Computed values

trigonal ordered Ga0.5Al0.5N (01-13) [P3m1] was studied in r2SCAN+rVV10, where its specific surface energy equals 2.94 J m-2. Within r2SCAN, rhombohedral cadmium hafnate [R-3] is found to have a mass density of 8.57 g/cm³, a ΔE vs. competing phases of 25 meV/atom and a cohesive energy of 5.95 eV per atom. tetragonal Cu3GeSe4 [I-42m] was studied in isotropic Eliashberg theory in r2SCAN, where its superconducting T_c within the isotropic approximation to Eliashberg theory equals 0.0 K. Within r2SCAN, SrTiSi2O7 [Cmcm] is found to have a heat of formation of -3.22 eV per atom. tetragonal Sm2CdSb4 [P-4m2] was studied in r2SCAN, where its volume per atom equals 28.9 A^3/atom. Within r2SCAN+U, the (201) face of ludwigite-type Ni2AlO2(BO3) is found to have a specific surface energy of 1.29 J m-2. Within r2SCAN+rVV10, orthorhombic La3Ni4 [Cmcm] is found to have a middle principal plasma frequency normalised by the highest of 0.93, a solar-weighted absorptance of a planar surface of 42 %, a light transmittance τ_v of a layer of thickness 10 nm under daylight illumination of 19 %, a quasi-static Q_LSPR (−ε_1/ε_2) at 633 nm of 0.00, a reflectance (633 nm) of 57 % and a polarization contrast in reflectance at 633 nm of 2 points. Within r2SCAN, cubic Ce4As3 [I-43d] is found to have a heat of formation of -1.48 eV per atom. Y2CTe [P63/mmc] was studied in r2SCAN (remark: without scattering by electrons; metallic, and in good metals electrons carry most of the heat; the lattice part leaves out scattering by electrons, so may be too high), where its r2SCAN phonon thermal conductivity in the a direction at 300 K from Boltzmann transport theory equals 5.31 W/m·K, its b-axis lattice thermal conductivity at 300 K from the Boltzmann transport equation with r2SCAN equals 5.31 W/m·K, its c-axis phonon thermal conductivity κ_ph at T = 300 K (Boltzmann transport equation, r²SCAN meta-GGA) equals 6.06 W/m·K, its κ_L (avg., isotopically pure, 300 K, r2SCAN-BTE) equals 5.66 W/m·K and its LTC in the direction of easiest heat flow at 300 K from the phonon Boltzmann equation at the r2SCAN level equals 6.06 W/m·K. Within r2SCAN, tetragonal NdCuAl3 [I4mm] is found to have a mass density of 5.08 g/cm³, a ΔE vs. competing phases of -26 meV/atom and a density of states at the Fermi level of 0.25 per eV per atom. alpha-Ti2Se was studied in r2SCAN+rVV10, where its mass density equals 6.01 g/cm³, its ΔE vs. competing phases equals -26 meV/atom, its cohesive energy equals 5.14 eV per atom and its density of states at the Fermi level equals 0.64 per eV per atom. rhombohedral Zr2PS2 [R-3m] was studied in PBEsol, where its electron-phonon resistivity at 300 K equals 64.8 uOhm cm. tetragonal HoTiSi (001) [P4/nmm] was studied in r2SCAN, where its specific surface energy equals 0.87 J m-2. monoclinic MoRu2 [C2/m] was studied in r2SCAN, where its volume per atom equals 14.2 A^3/atom. cubic Y3AlO [Pm-3m] was studied in r2SCAN, with independent particles, where its imaginary refractive index k of the film at 365 nm equals 2.19 and its Re(ñ) of the film at 365 nm equals 1.69. cubic Ca6HfO8 [Fm-3m] was studied in Boltzmann equation in r2SCAN, where its wave-like tunneling fraction of the lattice thermal conductivity at 300 K calculated with r2SCAN equals 4.75 %, its r2SCAN Boltzmann-transport lattice thermal conductivity anisotropy (highest/lowest direction) at 300 K equals 1.00, its smallest principal value of the lattice thermal conductivity tensor at 300 K from the Boltzmann transport equation with r²SCAN equals 7.53 W/m·K, its average frequency-normalised phonon broadening at 300 K at the r2SCAN level equals 1.8 % and its r2SCAN BTE lattice thermal conductivity at 300 K, averaged over x, y and z equals 7.53 W/m·K. Within r2SCAN, orthorhombic magnesium germanium nitride is found to have a heat of formation of -0.73 eV per atom. Within r2SCAN, tetragonal AgBTe2 [I-42d] is found to have a r2SCAN phonon thermal conductivity in the a direction at 300 K from Boltzmann transport theory of 1.54 W/m·K, a b-axis lattice thermal conductivity at 300 K from the Boltzmann transport equation with r2SCAN of 1.54 W/m·K, a c-axis phonon thermal conductivity κ_ph at T = 300 K (Boltzmann transport equation, r²SCAN meta-GGA) of 1.22 W/m·K, a κ-weighted median phonon MFP (r2SCAN, BTE, 300 K) of 19.4 nm, a κ_L (avg., isotopically pure, 300 K, r2SCAN-BTE) of 1.47 W/m·K and a four-phonon scattering rate of heat-carrying phonons normalized to their total rate at 300 K (Boltzmann equation, r2SCAN functional) of 16.5 %. Within Boltzmann equation in r2SCAN+rVV10, tetragonal ordered MgTe0.2Se0.8 [I-4m2] is found to have a fractional contribution of intermode tunnelling to κ_ph at T = 300 K from the phonon Boltzmann equation in r2SCAN of 0.84 %, a r2SCAN Boltzmann-transport lattice thermal conductivity anisotropy (highest/lowest direction) at 300 K of 1.81, a smallest principal value of the lattice thermal conductivity tensor at 300 K from the Boltzmann transport equation with r²SCAN of 7.44 W/m·K, a mode-averaged phonon linewidth normalized by frequency at 300 K in r2SCAN with van der Waals corrections of 0.7 % and a r2SCAN BTE lattice thermal conductivity at 300 K, averaged over x, y and z of 11.47 W/m·K. Within r2SCAN, tetragonal ZrRh2Cu [P4/mmm] is found to have a mass density of 10.15 g/cm³, a ΔE vs. competing phases of -32 meV/atom, a cohesive energy of 5.77 eV per atom and a density of states at the Fermi level of 0.72 per eV per atom. tetragonal MgHg2CdTe4 [I-42m] was studied in HSE06, where its calculated minimum direct band gap equals 1.11 eV. rhombohedral Mg2Pt3O8 [R-3m] was studied in r2SCAN, where its shear modulus of elasticity equals 43 GPa and its tensile modulus equals 119 GPa. Within r2SCAN, cubic Tm4NiAl (111) [F-43m] (ISPIN = 1) is found to have a specific surface energy of 1.27 J m-2. cubic BaRhP [P2_13] was studied in r2SCAN, where its total magnetic moment per atom equals 0.00 μB per atom. orthorhombic Mn2Ir [Cmcm] (gap: HSE06) was studied in an index that was given by hand (remark: with an index that was given by hand), where its best focus (BF) difference between two pitches on the photomask equals 9.8 nm, its film thickness required to reach an optical density of 3 at 193 nm equals 58 nm, its image contrast of the mask's dense lines equals 93.9 %, its Re(ñ) of the film at 193 nm equals 1.33 and its imaginary refractive index k of the film at 193 nm equals 1.89. CoPt2Al4 [R-3m] was studied in PBEsol, where its compression modulus equals 170 GPa. Within phonons at Γ and the response to a field (r2SCAN+rVV10), monoclinic AsSe2 [P2_1] (temperature: 600, bands: hse06, carriers: electrons, doping: 19) is found to have a relative permittivity ε_r (static, AMSET input) of 14.2 and a polar phonon effective energy ħω_eff of 16 meV. hexagonal BaPd4Ga6 [P-6m2] was studied in r2SCAN, for the best-conducting or the mean polarisation (remark: above a zero of ε1 at 3.07 eV that is too damped to count), where its first plasmon energy E_p (best-conducting or mean polarisation) equals 12.66 eV. Within r2SCAN, orthorhombic strontium thiogallate [Cccm] is found to have a volume per atom of 23.9 A^3/atom. Within r2SCAN, SrRhCd2 [Cmcm] is found to have a calculated VBM–CBM gap of 0.00 eV. Within r2SCAN, orthorhombic Sr2Ag5Cd5 [Cmmm] is found to have an electrical resistivity of a square nanowire 8 nm wide at 300 K (r2SCAN) of 20.0 uOhm cm. Within r2SCAN with the gap of HSE06, with independent particles, hexagonal La2Si3O9 [P6_3/m] is found to have a maximum principal long-wavelength index of refraction of 1.69 and an effective single-oscillator energy of 12.4 eV.